r²SCAN+SOC gives an isolated sheet of Cl2 P1 Sb1 Sn2 a hole conductivity effective mass (directional harmonic mean) of 0.160 mₑ.

vdW-DF predicts that Al1 Ga1 In1 O6 Sc1 (space group R3, No. 146) (-2.25% biaxial strain in the (0001) plane, other dimensions held) has a calculated smallest valence-to-conduction band gap at the same k-point of 3.627 eV.